When TlGa3Al4 (R-3m) is calculated with PBE (remark: doubtful: it includes the strain energy of another functional's geometry), the energy of mixing ΔE_mix (reference states: GaAl and TlAl, both in space group R-3m) is 45.79 meV per atom. We ran LDA on ordered Ga0.25Al0.75P0.75As0.25 (Cm) and found that its mean atomic volume is 20 Å³ per atom. When a neutral sulfur monovacancy (next to 3 W) in a sheet of MoW2S6 (27-atom simulation cell, with respect to the elemental phases) is calculated with r2SCAN, the formation enthalpy is 3.1 eV. When a neutral iodine interstitial in NaCl-type KI (32-atom supercell, K-rich conditions) is calculated with PBEsol, the formation enthalpy is 4.9 eV. We ran HSE06@PBE on the (11-20) face of Al2InAs3 (P3m1) (slab thickness = 6.2 Å) and found that its computed direct band gap is 1.252 eV. When a neutral oxygen monovacancy (next to 1 Nb) in ordered KTa0.5Nb0.5O3 (P4mm) (30-atom simulation cell, with respect to the elemental phases) is calculated with PBE, the formation enthalpy is 5.6 eV. When the (010) surface of Mg2STe (Cm) (8.7 Å film) is calculated with PW91, the electron affinity χ is 3.5 eV. When an aluminum-for-silicon substitution in beta-Si3N4 (1/12 substitution) is calculated with r2SCAN (remark: doubtful: the moment doesn't fit the electron count, so bands are partly filled on this k-mesh), the net spin magnetization integrated over the cell is 0.852 μB and the maximum site-projected spin moment is 0.175 μB. When Zn3HgCd2Te6 (P3m1) is calculated with PBEsol, the length of lattice vector a is 4.430 Å and the length of lattice vector c is 21.99 Å. When Al9Nb3Ti4 (P4/mmm) is calculated with PBE, the D(E) averaged from about 0.4 eV below to about 0.4 eV above E_F is 0.625 states/eV per atom. We ran r2SCAN on the (100) face of laurionite-type HPbOBr (slab thickness = 7.3 Å) and found that its surface energy γ is 0.4 J/m². When In6AuCuNi4 (Immm) is calculated with LDA, the mean atomic volume is 17 Å³ per atom. We ran vdW-DF2 on the (110) surface of zinc-blende InP (F-43m) (4.2 Å film) (remark: doubtful: it includes the strain energy of another functional's geometry) and found that its surface energy γ is 0.5 J/m². In the lab, the (110) surface of InP (F-43m) shows a surface energy of 0.86 J/m² (single crystal, (110) face, indentation bend fracture). We ran PBEsol on MgZnSSe (P3m1) and found that its mean atomic volume is 22 Å³ per atom. We ran PBEsol on the (11-20) face of NaSbTe2 (R-3m) (slab thickness = 4.4 Å) and found that its electron affinity χ is 3.1 eV. We ran LDA on an isolated sheet of VPBr (P3m1) (2-layer-thick film) and found that its magnetic moment is 0.3 Bohr magnetons per atom.